DFT results

DFT-r2SCAN gives BaSn2IF5 [Pmma, no. 51] a ΔE_hull of 0.0 meV/atom, an energy of cohesion of 4.31 eV/atom, a ρ_calc of 5.36 g/cm³ and a formation enthalpy with spin-orbit coupling of -2.722 eV/atom.
DFT-r2SCAN gives MnNi5Te [P4/mmm] a Te 5p orbital occupancy per atom of 4.3 and an E_F-referenced center of mass of the occupied Te 5p partial DOS of -5.14 eV.
DFT-r2SCAN predicts that Sr3Ga3Al [C2/m, no. 12] has a reflectivity at 450 nm of 54 %, a reflectivity at 550 nm of 50 %, a reflectivity at 633 nm of 50 % and a reflectivity at 650 nm of 51 %.
DFT-r2SCAN gives Ba2Pt4AgZn3 [P-4m2, no. 115] an unscreened intraband plasma energy of 3.60 eV, a minimum unscreened ħω_p over polarizations of 2.76 eV, a lowest-energy plasmon of 20.28 eV, a LSPR quality factor −ε′/ε″ (λ = 633 nm) of 0.07, a solar energy absorption of an opaque layer of 43 % and a light transmittance τ_v of a 10 nm layer of 32 %.
DFT-r2SCAN gives Sc3ZrN3 [I-43m, no. 217] a C_abs/V of a small sphere in water (400–700 nm) of 24 μm²/μm³ and a C_abs/V of a small sphere in water (700–1350 nm) of 10 μm²/μm³.
DFT-r2SCAN gives Hf(CN2)2 (hafnium carbodiimide) [Pbcn, no. 60] an elastic constant C11 of 253 GPa, an elastic constant C12 of 132 GPa, an elastic constant C13 of 78.5 GPa, an elastic constant C22 of 77.3 GPa, an elastic constant C23 of 34.5 GPa and an elastic constant C33 of 65.5 GPa.
r²SCAN shifted to the HSE06 gap gives FeTh2S5 [C2/c] a calculated optical absorption onset relative to E_g of 0.08 eV, a direct absorption onset at α = 10 μm⁻¹ of 3.34 eV, an α at 589 nm (direct transitions only) of 0.00 per μm and a photovoltaic efficiency limit of a 0.5 μm film from direct optical transitions of 9.1 %.
r²SCAN+rVV10 shifted to the HSE06 gap gives Cs3Tl2Cl9 (cesium nonachlorodithallate(III)) [R-3c, no. 167] a refractive index for 589 nm light polarised normal to the c axis of 1.93 and a refractive index n in the crystallographic c direction at λ = 589 nm of 1.87.
r²SCAN+U gives Bi3CrO7 [C2221, no. 20] a hydrostatic pressure coefficient of the energy gap of -7.5 meV/GPa, a calculated hydrostatic deformation potential of the gap (dE_g/dlnV) of 1.02 eV, a calculated a_V (lowest direct gap) of -0.40 eV, a logarithmic derivative of the magnetic moment with respect to volume of 0.08 and a bulk modulus under hydrostatic loading of 136 GPa.
DFT-r2SCAN predicts that Sr8Mg2Ga [C2/m] has a formation energy of -0.08 eV/atom.
DFT-r2SCAN predicts that Y6PaO12 [R-3, no. 148] has a main component V_zz of the EFG tensor at Y of -6.37 ×10²¹ V/m² and an EFG asymmetry (Y) of 0.63.
DFT-r2SCAN gives Zr2Ti2SbAs [I4mm, no. 107] a magnitude of C_Q(Sb) of 51.8 MHz, a highest-frequency Sb NQR line of 15.5 MHz, a main component V_zz of the EFG tensor at As of -0.67 ×10²¹ V/m², an EFG asymmetry (As) of 0.00, a magnitude of C_Q(As) of 5.01 MHz and a highest-frequency As NQR line of 2.50 MHz.